First-principles data

BaMo0.75Nb0.25O3 in P4/mmm, random alloy by HSE06 → calculated energy band gap 0.53 eV
Sc5TiCu6 intermetallic in Immm by r²SCAN → calculated energy band gap 0.00 eV
LaTi0.875Ga0.125O3 in Pnma, disordered solid solution by HSE06 → calculated energy band gap 1.86 eV
Mg0.357Zn0.643V2O6 in C2/m, disordered solid solution by HSE06 → calculated energy band gap 3.92 eV